- SiSiSi(ads) on Ru(0001): rev-vdW-DF2 (remark: an adsorbate's atoms are at most weakly bonded to each other; some starts fell apart, so it may be short-lived) shortest Si–Ru bond length between adsorbate and surface 2.39 angstrom, maximum Si-Si bond length within the adsorbate 2.73 angstrom
- cyclo[C(CH2CH3)(SiH2)CHCHCHCH] adsorbed on Ru/Si-terminated CsCl-type RuSi(110): rev-vdW-DF2 shortest Si–Ru bond length between adsorbate and surface 2.40 angstrom, minimum Si-Si bond length between adsorbate and surface 2.63 angstrom, shortest H–Ru bond length between adsorbate and surface 1.75 angstrom, shortest C–Ru bond length between adsorbate and surface 2.26 angstrom, maximum C-C bond length within the adsorbate 1.57 angstrom, d_C–Si of the adsorbed species 1.97 angstrom